Simulation summary

Crystal	Space group	Case	Theory	Average outward breathing displacement of the defect's nearest neighbours [Å]	Maximum host-atom displacement [Å]
PdSe₂	Pa-3, #205	v_Pd×, 24-atom supercell	PBE	0.042	0.070